Computed values

We ran r²SCAN on hexagonal Ti4InSnC2 (P-6m2) and found that its density of states within about 0.4 eV of the Fermi level is 0.406 states/eV per atom.
When substitutional Ag on the Au site (Ag_Au) (3-fold site) in monoclinic Sr3Au4Al2 (C2/m) (1 out of 12) is calculated with OFR2, the density of states within about 0.4 eV of the Fermi level is 0.546 states/eV per atom.
When substitutional Pd on the Cu site (Pd_Cu) (site 1 of 3) in trigonal AgCu3Al6 (P3m1) (1 out of 12) is calculated with r²SCAN, the density of states within about 0.4 eV of the Fermi level is 0.242 states/eV per atom.
We ran HSE on a neutral Zn-site vacancy (V_Zn) (site 4 of 4) in trigonal ordered Sr0.25Ca0.75Zn2 (P3m1) (supercell of 36 atoms) and found that its density of states within about 0.4 eV of the Fermi level is 0.388 states/eV per atom.
We ran GGA-PBEsol on a neutral Ta-site vacancy (V_Ta) (site 1 of 3) in tetragonal Ta5Mo4Fe (P4/mmm) (supercell of 40 atoms) and found that its density of states within about 0.4 eV of the Fermi level is 0.751 states/eV per atom, its spin polarisation near the Fermi level is 7.10 % and its largest spin moment on one atom is 0.939 μB.
When substitutional Cl on the Se site (Cl_Se) (site 5 of 5) in trigonal ordered Hf0.75Ti0.25Se1.25Te0.75 (P3m1) (x_Cl = 20%) is calculated with v2-sregTM, the density of states within about 0.4 eV of the Fermi level is 0.417 states/eV per atom.
We ran TASK on monoclinic In6Al2N5P3 (Cm) and found that its density of states within about 0.4 eV of the Fermi level is 0.019 states/eV per atom.
When neutral antisite Ag on the Mg sublattice (Ag_Mg) (next to 4 Ag, 3 Ga and 7 Mg) in trigonal Mg6Ag2Ga (P-3m1) (supercell of 36 atoms) is calculated with r²SCAN, the density of states within about 0.4 eV of the Fermi level is 0.274 states/eV per atom.
We ran vdW-DF3-opt2 on substitutional S on the C site (S_C) (site 5 of 8) in rhombohedral ordered Ta0.5Nb0.5C (R3m) (x_S = 12.5%) and found that its density of states within about 0.4 eV of the Fermi level is 0.354 states/eV per atom.
We ran GGA-PBEsol on a neutral C vacancy (site 4 of 6) in TiHf4NbC6 (P3m1) (48-atom cell) and found that its density of states within about 0.4 eV of the Fermi level is 0.227 states/eV per atom.
We ran HSE on substitutional Sn on the Al site (Sn_Al) (12-fold site) in orthorhombic IrCuAl2 (Cmme) (1 out of 24) and found that its density of states within about 0.4 eV of the Fermi level is 0.110 states/eV per atom.
When orthorhombic SrRuO3 (C2221) is calculated with vdW-DF, the density of states within about 0.4 eV of the Fermi level is 0.610 states/eV per atom.
When tetragonal MgYPd5AsP (P4mm) is calculated with mBEEF, the density of states within about 0.4 eV of the Fermi level is 0.274 states/eV per atom.
When tetragonal CaInN (P4/nmm) is calculated with HISS, the density of states within about 0.4 eV of the Fermi level is 0.118 states/eV per atom.
When a neutral Ag vacancy (site 3 of 4) in Au4Ag7Sb (C2/m) (36-atom cell) is calculated with mTASK, the density of states within about 0.4 eV of the Fermi level is 0.234 states/eV per atom.
We ran r²SCAN on neutral antisite Nb on the Au sublattice (Nb_Au) in cubic NbCo4Au (F-43m) (supercell of 24 atoms) and found that its density of states within about 0.4 eV of the Fermi level is 0.916 states/eV per atom, its spin polarisation near the Fermi level is -33.67 %, its net spin moment of the cell is 26.63 μB and its largest spin moment on one atom is 1.834 μB.